Calculated properties

At the HSE06 level, AgInZnGeTe4 (I-4) shows a calculated electronic band gap of 1.04 eV. According to N12, LaIr3Ni2 (P6/mmm, #191) has a calculated electronic band gap of 0.00 eV. According to PBEsol+D3(BJ), C18Br6 (Fdd2, #43) (4.5 GPa) has a calculated electronic band gap of 1.11 eV. At the HSE06 level, Ir3Fe (Cmcm, #63) (+1% (001) biaxial strain) shows a calculated electronic band gap of 0.00 eV. At the PBEsol+DMFT level, Mo2Co5Rh (Amm2) shows a calculated electronic band gap of 0.00 eV. According to r2SCAN, YPd5Al4 (P4/mmm, #123) has a calculated electronic band gap of 0.00 eV. According to HSE06, NaBe4P3 (R-3m, #166) (cell parameters taken from NaBe4As3) has a calculated electronic band gap of 1.53 eV. According to HSE06, GaBiS2 (R-3m, #166) has a calculated electronic band gap of 0.00 eV.